Simulation summary

NbS2, sheet, +1.5% biaxial strain in its plane
functional: GGA-PBEsol
average nearest-neighbor distance ⟨dNN⟩: 2.473 angstrom
vertical height h between the lowest and highest atoms: 3.083 angstrom
d_min(S–first shell): 2.473 angstrom
maximum distance from S to its first-shell neighbors: 2.473 angstrom

gamma-TaNO, +2.25% shear, axes [001] and [010]
functional: GGA-PBE
average nearest-neighbor distance ⟨dNN⟩: 1.956 angstrom
d_min(N–first shell): 1.921 angstrom
maximum distance from N to its first-shell neighbors: 2.225 angstrom

ScIn2GaO6 (R3), +1.5% biaxial strain in the (0001) plane, other dimensions held
functional: GGA-PBEsol
average nearest-neighbor distance ⟨dNN⟩: 2.067 angstrom
d_min(Sc–first shell): 2.106 angstrom
maximum distance from Sc to its first-shell neighbors: 2.189 angstrom

B2 ruthenium monoaluminide (Pm-3m, cubic), biaxially strained by +3% in the (001) plane, cell otherwise fixed
functional: GGA-PBEsol
average nearest-neighbor distance ⟨dNN⟩: 2.629 angstrom
d_min(Ru–first shell): 2.629 angstrom
maximum distance from Ru to its first-shell neighbors: 2.629 angstrom

Sn2NbSTe4Se, 2D sheet
functional: GGA-PBEsol
average nearest-neighbor distance ⟨dNN⟩: 2.682 angstrom
vertical height h between the lowest and highest atoms: 4.025 angstrom
a: 3.712 angstrom
length of lattice vector b: 21.14 angstrom
average of the 6 shortest interatomic distances from the Nb site: 2.702 angstrom

AlBi2TiO6 (R-3, rhombohedral), biaxially strained by +2.4% in the (0001) plane, cell otherwise fixed
functional: GGA-PBEsol
average nearest-neighbor distance ⟨dNN⟩: 2.061 angstrom
d_min(Ti–first shell): 2.049 angstrom
maximum distance from Ti to its first-shell neighbors: 2.049 angstrom

W3TaS6Te2 (P-6m2, hexagonal), biaxially strained by +3% in the (0001) plane, cell otherwise fixed
functional: PBE+D3(BJ)
average nearest-neighbor distance ⟨dNN⟩: 2.526 angstrom
d_min(S–first shell): 2.457 angstrom
maximum distance from S to its first-shell neighbors: 2.483 angstrom

AgMo (Cmmm, orthorhombic), biaxially strained by +2.4% in the (010) plane, cell otherwise fixed
functional: GGA-PBEsol
average nearest-neighbor distance ⟨dNN⟩: 2.669 angstrom
d_min(Ag–first shell): 2.669 angstrom
maximum distance from Ag to its first-shell neighbors: 2.987 angstrom